With rVV10, we obtain for SnBiSbSe4 [R3m] (remark: doubtful: the gap is so narrow that the bands may be crossed or inverted) a computed VBM–CBM gap of 0.1 eV.

Calculations on VGeSi [I4mm] with LDA yield a DOS within ~0.2 eV of EF of 0.439 states/eV per atom and a mean Fermi velocity ⟨vF⟩ of 4.693 10⁵ m/s.

Calculations on yavapaiite-type BaSnP2O8 (-4.5% uniaxial strain along [010]) with r2SCAN yield an E(ε) − E(0) of 15.33 meV atom⁻¹ and a stress along the uniaxial loading direction (positive for tension) of -7.599 GPa.

Calculations on MgZnO2 [P3m1] with LDA yield an electron effective mass m* of 0.25 m_0.